Calculated properties

C7H5BrSe2 [P21] by r²SCAN -> computed smallest direct gap 1.423 eV
ordered Mg0.5Cd0.5S [P4/mmm], on the lattice of MgCdSe2 by AM05 (remark: doubtful: the gap is so narrow that the bands may be crossed or inverted) -> computed smallest direct gap 0.893 eV
Ga5PAs2Sb2 [I-4m2] by M11-L -> computed smallest direct gap 0.542 eV
Cu2ZnCdGa2S6 [P1], +2.4% biaxial strain in the (001) plane, other dimensions held by r²SCAN -> computed smallest direct gap 0.620 eV